Task: estimate the r2SCAN+rVV10 result for AlSbSe4 [I222, #23].
Answer: calculated density 4.15 g/cm^3, energy above the convex hull of competing phases 134 meV/atom and cohesive energy 3.29 eV atom⁻¹

Q: What does DFT-r2SCAN give for GaIr2O6 [Cmmm, #65]?
A: The calculated density is 9.70 g/cm^3, the energy above the convex hull of competing phases is 16 meV/atom, the cohesive energy is 4.99 eV atom⁻¹ and the electronic DOS g(EF) is 0.25 per eV per atom.

Task: estimate the r2SCAN+rVV10 result for NbAg3Po4 [P-43m].
Answer: calculated density 7.77 g/cm^3 and cohesive energy 3.28 eV atom⁻¹

Q: What does DFT-r2SCAN give for Mg3In2Si3O12 [Ia-3d]?
A: The calculated density is 4.51 g/cm^3, the energy above the convex hull of competing phases is 109 meV/atom and the cohesive energy is 5.56 eV atom⁻¹.

Q: What does DFT-r2SCAN give for Ba2CdHfO5 [Pnma, #62]?
A: The calculated density is 7.12 g/cm^3, the energy above the convex hull of competing phases is 58 meV/atom and the cohesive energy is 5.74 eV atom⁻¹.

Task: estimate the rev-vdW-DF2 result for InTe2 [P-3m1, #164].
Answer: calculated density 6.72 g/cm^3, energy above the convex hull of competing phases 69 meV/atom and electronic DOS g(EF) 0.57 per eV per atom

Task: estimate the DFT-r2SCAN result for SiAsH [P3m1].
Answer: calculated density 2.80 g/cm^3, energy above the convex hull of competing phases 36 meV/atom and cohesive energy 3.34 eV atom⁻¹

Task: estimate the DFT-r2SCAN result for NaLa7Bi7IO32 [P2, #3].
Answer: calculated density 7.27 g/cm^3, energy above the convex hull of competing phases 54 meV/atom and cohesive energy 4.81 eV atom⁻¹

Task: estimate the DFT-r2SCAN result for Ru3Pt [P-6m2, #187].
Answer: calculated density 14.81 g/cm^3, energy above the convex hull of competing phases 22 meV/atom, cohesive energy 6.14 eV atom⁻¹ and electronic DOS g(EF) 0.76 per eV per atom

Task: estimate the DFT-r2SCAN result for Ca3LaFe8As8 [P222, #16].
Answer: calculated density 5.78 g/cm^3, energy above the convex hull of competing phases 23 meV/atom, cohesive energy 4.14 eV atom⁻¹ and electronic DOS g(EF) 0.21 per eV per atom

Q: What does DFT-r2SCAN give for BaTiF6 [R-3, #148]?
A: The calculated density is 4.42 g/cm^3 and the cohesive energy is 5.47 eV atom⁻¹.

Q: What does r2SCAN+rVV10 give for Ga2Te5 [I4/m, #87]?
A: The calculated density is 5.87 g/cm^3, the energy above the convex hull of competing phases is -15 meV/atom and the cohesive energy is 2.94 eV atom⁻¹.
In experiments on Ga2Te5 (I4/m), the density is 5.85 g/cm³ (tetragonal).